Crystal; Symmetry; Case; Method; Mean nearest neighbour distances (Sn–As) [Å]; Mean nearest neighbour distances (Si–As) [Å]
ZnSn0.625Si0.375As2; I-42d; random alloy; r2SCAN+rVV10; 2.60; 2.38